First-principles data

- CO elimination from gaseous YCl3(CO)⁺ yielding YCl3⁺: ωB97M-V//ωB97X-D3(BJ) (remark: not checked against measurements) energy of dissociation at 0 K 0.80 eV
- SiC in F-43m, O on C's site at the antiphase boundary on (110), after sliding sideways from the ideal structure, charge 0: PBEsol on r2SCAN geometries (remark: not checked against measurements) segregation energy at the site closest to the fault plane (negative = bound) -1.123 eV
- hydroxyl-covered (-111) face of monoclinic-phase HfO2 with 2.3 singly coordinated and 2.3 bridging OH species per nm², MoO2Cl2 adsorbed, 1.31 nm² slab cell, gas phase at 10 Pa: transition-state theory on rev-vdW-DF2//r2SCAN+rVV10 (remark: not checked against measurements) log10 of the equilibrium fractional coverage of the molecular (non-dissociated) precursor state at 250 °C, ignoring its reactions 0.0
- Al2O3(0001) (α phase, clean surface), ordered monolayer of the thiol C12H10S (R-SH → RS* + H*, R = biphenyl-4-yl, H* on a surface anion): r2SCAN+rVV10 on rev-vdW-DF2 geometries (remark: this kind of calculation missed its lab check) packing density with the lowest energy per molecule among 2.56, 3.41 and 5.11 3.41 molecules/nm²
- InGaZnO4 glass, reaction Ga-O + H2 → Ga-H + H-O of one molecule with one Ga-O bond, one site selected for a low-lying product, d(Ga–O) = 1.84 Å, attacked Ga with 4 O neighbors, leaving O with 2 Ga and 1 Zn, ∠ at O = 89° and 96° from this bond: r2SCAN+rVV10 (remark: barely checked against measurements; a learned potential made the glass; probably about 0.2 eV too low, to judge by coupled cluster on molecules; the search is unsure in glasses with a metal; reducing the cations instead may be far more favourable; leaves out any barrier to the bond's final parting) saddle-point energy (isolated molecule + pristine glass taken as zero) 1.58 eV, reaction barrier measured from the molecule's most stable state beside the bond 0.67 eV
- unpassivated Si(100) reconstructed into asymmetric dimers with p(2×2) periodicity, band of the Si-Si stretch of Si bonded to three C and Si (mixed with the motion of the slab's own bonds; one mode per cell) at the reacting site after the step SiMe3Cl → SiMe3* + Cl*, lateral cell size 1.2 nm²: rev-vdW-DF2 (remark: not checked against measurements; the product may have lower forms) infrared intensity per cell for polarization perpendicular to the surface 0.5 km/mol
- aqueous [Ce(H3SiO4)(H2O)7]³⁺, square antiprismatic, singlet, ligand bound by 1 O, protonated at O ×3; ligand, in any protonation state: silicate: ωB97M-V/SMD//B3LYP-D4 with no outer waters Ce–O(ligand) WBI 1.24, Ce–O_w Wiberg bond index (min) 0.40, highest Wiberg bond index (WBI) between Ce and a coordinated water molecule 0.44
- subsurface interstitial H under the Nb(110) surface, 1.6 H atoms/nm², most stable site 2.15 to 4.3 Å deep: rev-vdW-DF2 height of H relative to the top atomic plane of the clean surface -3.97 Å, shortest d(H–Nb) 1.91 Å, partial charge on H from Bader analysis -0.62 e